First-principles data

Compound	Space group	Functional	Result
TaCoAl2	P4/mmm, tetragonal	DFT (r2SCAN)	mean Bader charge (Ta) -0.23 e; mean Bader charge (Co) -2.40 e; mean Bader charge (Al) 1.32 e
indium monosulfide	Immm, orthorhombic	r²SCAN+rVV10	mean Bader charge (In) 0.98 e; mean Bader charge (S) -0.98 e